Task: estimate the r2SCAN meta-GGA result for Hf4PdN2 (Cmcm).
Answer: ρλ product along the least favorable axis 40.5 ×10⁻¹⁶ Ω m²

Task: estimate the r2SCAN meta-GGA result for AuGa (Pnma).
Answer: ρλ product along the least favorable axis 19.2 ×10⁻¹⁶ Ω m²

Q: What does r2SCAN meta-GGA give for La2NiPt3Ga4 (P-4m2)?
A: The ρλ product along the least favorable axis is 39.1 ×10⁻¹⁶ Ω m².

Q: What does r2SCAN meta-GGA give for Sc3Ir2Ga4 (C2/m)?
A: The ρλ product along the least favorable axis is 21.0 ×10⁻¹⁶ Ω m².

Task: estimate the r2SCAN meta-GGA result for orthorhombic Ti6TaAl5 (Cmmm, No. 65).
Answer: ρλ product along the least favorable axis 25.2 ×10⁻¹⁶ Ω m²

Task: estimate the r2SCAN meta-GGA result for tetragonal Y2Pd3PtGa4 (P-4m2, No. 115).
Answer: ρλ product along the least favorable axis 26.4 ×10⁻¹⁶ Ω m²

Task: estimate the r2SCAN meta-GGA result for Pd5GeP (P4/mmm).
Answer: ρλ product along the least favorable axis 15.2 ×10⁻¹⁶ Ω m²

Task: estimate the r2SCAN meta-GGA result for tetragonal FeCuSb (P4/nmm, No. 129).
Answer: ρλ product along the least favorable axis 26.0 ×10⁻¹⁶ Ω m² and spin polarization P of the electric current 63 %

Q: What does r2SCAN+rVV10 give for monoclinic Ag5Sn2Se7 (C2, No. 5)?
A: The ρλ product along the least favorable axis is 77.7 ×10⁻¹⁶ Ω m².

Q: What does r2SCAN+U give for rhombohedral Ba7Fe(BO3)6 (R-3, No. 148)?
A: The ρλ product along the least favorable axis is 164 ×10⁻¹⁶ Ω m² and the spin polarization P of the electric current is 100 %.

Task: estimate the r2SCAN meta-GGA result for Ta6NbRu2 (C2/m).
Answer: ρλ product along the least favorable axis 13.6 ×10⁻¹⁶ Ω m²

Q: What does r2SCAN meta-GGA give for Mg4Zn2In5 (P2/m)?
A: The ρλ product along the least favorable axis is 12.5 ×10⁻¹⁶ Ω m².

Q: What does r2SCAN meta-GGA give for orthorhombic TiV3Ru4 (Pmmm, No. 47)?
A: The ρλ product along the least favorable axis is 12.4 ×10⁻¹⁶ Ω m² and the spin polarization P of the electric current is 20 %.

Task: estimate the r2SCAN meta-GGA result for TaPd3Zn2 (P4/mmm).
Answer: ρλ product along the least favorable axis 13.3 ×10⁻¹⁶ Ω m²

Task: estimate the r2SCAN meta-GGA result for orthorhombic FeNi2Zn (Pmmm, No. 47).
Answer: ρλ product along the least favorable axis 12.0 ×10⁻¹⁶ Ω m² and spin polarization P of the electric current 49 %

Q: What does r2SCAN meta-GGA give for Sr2Au4Ge3Si (P-4m2)?
A: The ρλ product along the least favorable axis is 23.3 ×10⁻¹⁶ Ω m².

Q: What does r2SCAN meta-GGA give for orthorhombic Zr3Nb (Cmcm, No. 63)?
A: The ρλ product along the least favorable axis is 17.0 ×10⁻¹⁶ Ω m².

Task: estimate the r2SCAN meta-GGA result for tetragonal ScRhCuZn (I-4m2, No. 119).
Answer: ρλ product along the least favorable axis 24.0 ×10⁻¹⁶ Ω m²

Q: What does r2SCAN+rVV10 give for rhombohedral BaZrAs2 (R-3m, No. 166)?
A: The ρλ product along the least favorable axis is 85.5 ×10⁻¹⁶ Ω m².

Q: What does r2SCAN meta-GGA give for tetragonal Pr2MgNi2 (P4/mbm, No. 127)?
A: The ρλ product along the least favorable axis is 22.2 ×10⁻¹⁶ Ω m².

Q: What does r2SCAN meta-GGA give for Ag4Au5Al (P4/mmm)?
A: The ρλ product along the least favorable axis is 14.8 ×10⁻¹⁶ Ω m².

Q: What does r2SCAN meta-GGA give for tetragonal La4AuAl3 (P4/mmm, No. 123)?
A: The ρλ product along the least favorable axis is 23.5 ×10⁻¹⁶ Ω m².

Q: What does r2SCAN meta-GGA give for hexagonal YAu2Sn (P63/mmc, No. 194)?
A: The ρλ product along the least favorable axis is 28.0 ×10⁻¹⁶ Ω m².

Q: What does r2SCAN meta-GGA give for tetragonal CrCoIr6 (P4/mmm, No. 123)?
A: The ρλ product along the least favorable axis is 7.11 ×10⁻¹⁶ Ω m² and the spin polarization P of the electric current is -32 %.